1. ZrCp(NMe2)3 adsorbed on α-cristobalite SiO2(101) with 4.9 Si-CH3 per nm², molecular adsorption, coverage 0.61 nm⁻²: r2SCAN+rVV10 (remark: not checked against measurements) adsorption energy, defined as E(adsorbate/surface) − E(surface) − E(free adsorbate) -0.62 eV
2. AlH(CH3)Cl adsorbed on Al/Rh-terminated RhAl(110): optB88-vdW//rev-vdW-DF2 (remark: the same calculation in rev-vdW-DF2 missed its lab check) energy of adsorption (negative = exothermic) -2.57 eV, formation energy referenced to solid Al and gas-phase CH4, HCl and H2 -2.81 eV
3. Sn(NMe2)4 adsorbed on TiN(111), with a full layer of O in the places of the next N, and H on one O in three, coverage 1.08 per nm², intact: vdW-DF2 (remark: not checked against measurements; an idealized termination; at best metastable, as a reacted form is lower in r2SCAN+rVV10) adsorption energy, defined as E(adsorbate/surface) − E(surface) − E(free adsorbate) -1.15 eV
4. CH2F2/Si(100)-(2×1)-Cl (one Cl bonded to each dimer atom), molecular adsorption, coverage 0.85 nm⁻²: r2SCAN+rVV10 (remark: not checked against measurements) adsorption energy, defined as E(adsorbate/surface) − E(surface) − E(free adsorbate) -0.19 eV
5. (3-aminopropyl)triethoxysilane adsorbed on β-Si3N4(0001) with 6.0 NH2 and 6.0 NH per nm², molecular adsorption, coverage 0.67 nm⁻²: rev-vdW-DF2//r2SCAN+rVV10 (remark: not checked against measurements) adsorption energy, defined as E(adsorbate/surface) − E(surface) − E(free adsorbate) -0.84 eV
6. CH3/Rh(211) adsorption system: optB88-vdW//rev-vdW-DF2 (remark: the same calculation in rev-vdW-DF2 missed its lab check) energy of adsorption (negative = exothermic) -2.35 eV, E_f (vs. CH4(g), H2(g)) 0.07 eV
7. H2S/diamond(100)-2×1 (bare, symmetric dimers), molecular adsorption, coverage 0.99 nm⁻²: r2SCAN+rVV10 (remark: this method missed its lab check; a lower magnetic state wasn't used; at best metastable, as a reacted form is lower in r2SCAN+rVV10) adsorption energy, defined as E(adsorbate/surface) − E(surface) − E(free adsorbate) -0.30 eV
8. Cl2 adsorbate on hexagonal La2O3(0001) bearing 10.0 OH per nm² from hydroxylation, molecular adsorption, coverage 0.83 nm⁻²: ωB97M-V//r2SCAN+rVV10 (remark: not checked against measurements; one of several forms of this termination; the surface is metastable, as it has a lower form; at best metastable, as a reacted form is lower in r2SCAN+rVV10; a bond of the surface opens) adsorption energy, defined as E(adsorbate/surface) − E(surface) − E(free adsorbate) -0.34 eV
9. AlCl3 adsorbate on a fluorinated anatase TiO2(101) slab with 5.2 nm⁻² terminal F and 5.2 nm⁻² bridging F, molecular adsorption, coverage 0.86 nm⁻²: HSE06-D3//r2SCAN+rVV10 (remark: not checked against measurements; counts from the monomer, though the vapour can be largely dimers) adsorption energy, defined as E(adsorbate/surface) − E(surface) − E(free adsorbate) -1.07 eV
10. NH3 adsorbed on Mo(321) with an C precoverage of 9.0 nm⁻², in-plane cell area 1.11 nm²: RPBE//rev-vdW-DF2 (remark: the same calculation in rev-vdW-DF2 missed its lab check on clean surfaces; the surface itself rearranges; the search may have missed a lower arrangement of the layer; may include a further rebuilding of the surface) energy of adsorption (negative = exothermic) -0.88 eV, weakening of adsorption relative to the clean surface (positive if weaker) -0.12 eV
11. SiH2 precursor or reactant on an unpassivated monoclinic HfO2(-111) surface, molecular adsorption, coverage 0.76 nm⁻²: HSE06-D3//r2SCAN+rVV10 (remark: not checked against measurements; a bond of the surface opens) adsorption energy, defined as E(adsorbate/surface) − E(surface) − E(free adsorbate) -2.03 eV
12. CF2 adsorbed on a free monolayer of MoS2, coverage 0.72 per nm², intact: r2SCAN+rVV10 (remark: not checked against measurements) adsorption energy, defined as E(adsorbate/surface) − E(surface) − E(free adsorbate) -0.18 eV
13. O3/Ir(111) adsorption system: optB88-vdW//rev-vdW-DF2 (remark: the same calculation in rev-vdW-DF2 missed its lab check; some starts fell apart, so it may be short-lived) energy of adsorption (negative = exothermic) -2.73 eV, E_f (vs. H2O(g), H2(g)) 5.79 eV
14. H2 adsorbed on Ru(0001) with an I precoverage of 5.9 nm⁻², in-plane cell area 1.02 nm²: optB88-vdW//rev-vdW-DF2 (remark: the same calculation in rev-vdW-DF2 missed its lab check on clean surfaces) energy of adsorption (negative = exothermic) -0.43 eV
15. CoCp2 adsorbed on hydroxylated monoclinic ZrO2(-111), with 4.5 bridging OH per nm², coverage 0.75 per nm², intact: HSE06-D3//r2SCAN+rVV10 (remark: not checked against measurements) adsorption energy, defined as E(adsorbate/surface) − E(surface) − E(free adsorbate) -1.03 eV
16. atomic N adsorbed on hydroxylated wurtzite ZnO(0001), with 5.6 bridging OH per nm², adsorbate surface density 0.92 × 10¹⁸ m⁻²: r2SCAN+rVV10 (remark: not checked against measurements; the slab has an unscreened polarization field; a bond of the surface opens) adsorption energy, defined as E(adsorbate/surface) − E(surface) − E(free adsorbate) -1.82 eV, adsorption energy referenced to half a gas-phase N2 molecule 2.97 eV
17. HNMe2 adsorbed on bare α-Al2O3(0001), molecular adsorption, coverage 0.73 nm⁻²: r2SCAN+rVV10 adsorption energy, defined as E(adsorbate/surface) − E(surface) − E(free adsorbate) -2.20 eV
18. MoOBr2 adsorbed on Mo/Si-terminated tetragonal MoSi2(110): optB88-vdW//rev-vdW-DF2 (remark: the same calculation in rev-vdW-DF2 missed its lab check) energy of adsorption (negative = exothermic) -4.84 eV, formation energy referenced to solid Mo and gas-phase HBr, H2O and H2 -4.22 eV
19. BH2OC(CH3)(CHC(CH3)(O)) adsorbed on Cu(111): r2SCAN+rVV10//rev-vdW-DF2 (remark: the same calculation in rev-vdW-DF2 missed its lab check) energy of adsorption (negative = exothermic) -0.61 eV, ΔE_form (ref. BH3(g), H2O(g), CH4(g), H2(g)) 3.64 eV
20. HfCl4 on O-precovered W(110) (half monolayer, threefold hollows, 2×1 periodicity), molecular adsorption, coverage 0.88 nm⁻²: RPA@PBEsol//r2SCAN+rVV10 (remark: not checked against measurements; partly dissociated, with a bond stretched by over 18%; at best metastable, as a reacted form is lower in r2SCAN+rVV10) adsorption energy, defined as E(adsorbate/surface) − E(surface) − E(free adsorbate) -1.99 eV
21. H2O on unpassivated MgO(100), molecular adsorption, coverage 0.71 nm⁻²: r2SCAN+rVV10 adsorption energy, defined as E(adsorbate/surface) − E(surface) − E(free adsorbate) -0.65 eV
22. Ni(tmeda)Cl2 adsorbed on Ni/Si-terminated NiSi(111), tmeda: tetramethylethylenediamine: RPBE//rev-vdW-DF2 (remark: the same calculation in rev-vdW-DF2 missed its lab check; may be bound too weakly, as this method favours another spin) energy of adsorption (negative = exothermic) -0.49 eV, formation energy (reference states: Ni(s), CH4(g), NH3(g), HCl(g), H2(g)) 6.34 eV
23. H2S adsorbed on a clean 4H-SiC (11-20) slab, molecular adsorption, coverage 0.93 nm⁻²: RPA@PBEsol//r2SCAN+rVV10 (remark: this method missed its lab check; at best metastable, as a reacted form is lower in r2SCAN+rVV10) adsorption energy, defined as E(adsorbate/surface) − E(surface) − E(free adsorbate) -0.98 eV
24. CH3NH2 adsorbed on the TiSi2 (131) facet terminated by silicon and titanium (C54 structure, a axis shortest, c axis longest): RPBE//rev-vdW-DF2 (remark: the same calculation in rev-vdW-DF2 missed its lab check) energy of adsorption (negative = exothermic) -1.05 eV, E_form (ref. CH4(g), NH3(g), H2(g)) 0.11 eV
25. O3 adsorbed on bare α-MoO3(010), coverage 0.77 per nm², intact: r2SCAN+rVV10 adsorption energy, defined as E(adsorbate/surface) − E(surface) − E(free adsorbate) -0.26 eV
26. CO adsorbed on Si-terminated CoSi2(111) precovered with 3.6 CO per nm², in-plane cell area 1.12 nm²: rev-vdW-DF2 (remark: this method missed its lab check on clean surfaces) energy of adsorption (negative = exothermic) -0.91 eV, weakening of adsorption relative to the clean surface (positive if weaker) 0.62 eV
27. TiCl3 adsorbed on Al-terminated Al3Ti(110): rev-vdW-DF2 (remark: this method missed its lab check) energy of adsorption (negative = exothermic) -2.64 eV, formation energy w.r.t. Ti(s) + HCl(g) + H2(g) -5.31 eV
28. HfCp2Me2 adsorbed on Co(0001), with a full layer of H in fcc hollows, molecular adsorption, coverage 1.19 nm⁻²: vdW-DF2 (remark: not checked against measurements) adsorption energy, defined as E(adsorbate/surface) − E(surface) − E(free adsorbate) -0.62 eV
29. adsorbed H2 on fluorinated bixbyite-phase In2O3(111) with an F density of 10.1 nm⁻², molecular adsorption, coverage 0.56 nm⁻²: r2SCAN+rVV10 (remark: not checked against measurements; one of several forms of this termination) adsorption energy, defined as E(adsorbate/surface) − E(surface) − E(free adsorbate) -0.19 eV
30. SiCl4/h-BN (freestanding monolayer), molecular adsorption, coverage 0.74 nm⁻²: CCSD(T)-corrected RPA+rSE//r2SCAN+rVV10 (remark: not checked against measurements) adsorption energy, defined as E(adsorbate/surface) − E(surface) − E(free adsorbate) -0.34 eV
31. Hf(NMe2)4 adsorbed on bare Pt(111), coverage 0.94 per nm², intact: r2SCAN+rVV10 (remark: this method missed its lab check) adsorption energy, defined as E(adsorbate/surface) − E(surface) − E(free adsorbate) -4.27 eV
32. HfCl4 adsorbed on bare RuAl(110), coverage 1.00 per nm², intact: vdW-DF2 (remark: the same calculation in r2SCAN+rVV10 missed its lab check; at best metastable, as a reacted form is lower in r2SCAN+rVV10) adsorption energy, defined as E(adsorbate/surface) − E(surface) − E(free adsorbate) -1.04 eV